Simulation summary

Rh_Pt in free-standing monolayer 1T-PtSe$_2$ | HSE06 (remark: r2SCAN+rVV10 and HSE06 give different structures; such sites, shapes and spins missed their lab check) | separation between the Rh atom and its closest neighbour, Se, for q = +1 2.50 Å | q$_{Bader}$(Rh), charge state +1 0.27 e
tin–lutetium neutral-atom pair in isolation, most stable electronic state found, E = 0 for the dissociated atoms | scalar-relativistic r2SCAN (remark: not checked against measurements) | interaction potential at an internuclear distance of 0.4 Å 7907.1 eV | interaction potential at an internuclear distance of 0.45 Å 5439.6 eV | interaction potential at an internuclear distance of 0.5 Å 3840.2 eV | interaction potential at an internuclear distance of 0.6 Å 2070.3 eV | interaction potential at an internuclear distance of 0.7 Å 1182.4 eV | interaction potential at an internuclear distance of 0.8 Å 693.1 eV
β-Si3N4 in P63/m, Sb on N's site, charge -2, on the N site with 3 Si at 1.73 to 1.74 Å, atom: N with 2 Si at 1.65 to 1.66 Å, 2.7 Å from the defect | r2SCAN ΔSCF (remark: such values missed their lab check) | N 1s XPS chemical shift vs. the equivalent site in the defect-free crystal -3.33 eV | N 1s core-level binding energy shift relative to the average over N sites in the perfect crystal -3.23 eV | initial-state N 1s binding-energy shift with respect to the corresponding site in the pristine crystal -2.79 eV | final-state term of the N 1s CLS (referenced to the equivalent site in the defect-free bulk) -0.54 eV
Si, substitutional Mn, charge 0, spin 3/2, about C3v symmetry, nucleus: Si with 4 Si at 2.35 to 2.37 Å, 3.84 Å from the atom with the most spin, mean of 6 alike | r2SCAN on HSE06 geometries (remark: may be spin-contaminated; the isotropic part lacks core polarization) | isotropic ²⁹Si hyperfine parameter A$_{iso}$ -3.44 MHz | ²⁹Si anisotropic hyperfine parameter b (with A∥ = a + 2b) 0.28 MHz
Mo_Zr in free-standing monolayer 1T-ZrSe$_2$ | HSE06 (remark: a lower bound, as the guest's own compounds aren't counted; not checked against measurements) | formation energy of the neutral defect under Zr-rich conditions, with μ_Mo referenced to bcc Mo 3.82 eV | formation energy of the neutral defect under Se-rich conditions, with μ_Mo referenced to bcc Mo -0.89 eV
alpha-quartz SiO2 in P3221, vacancy of Si next to interstitial H, charge -2, spin 1/2, about C1 symmetry, nucleus: Si with 5 O at 1.63 to 1.87 Å, 1.64 Å from the atom with the most spin | HSE06 (remark: the isotropic part lacks core polarization) | isotropic ²⁹Si hyperfine parameter A$_{iso}$ 48.5 MHz | ²⁹Si anisotropic hyperfine parameter b (with A∥ = a + 2b) -1.11 MHz
PtSi in Pnma, vacant Pt site | r2SCAN + dilute-defect thermodynamics (remark: not checked against measurements; the crystal distorts easily, so it may depend on the cell) | effective defect formation energy in the stoichiometric compound at low temperature 0.28 eV
clean RuAl(110) surface after uptake of 1.0 Br atoms/nm², reaction 1/2 Br2(g) → Br(surface), cell area 1.00 nm² | RPBE//r2SCAN+rVV10 (remark: r2SCAN+rVV10 missed its lab check; r2SCAN+rVV10's magnetism here may be an artefact) | coverage-averaged reaction energy, 0 → this coverage -1.72 eV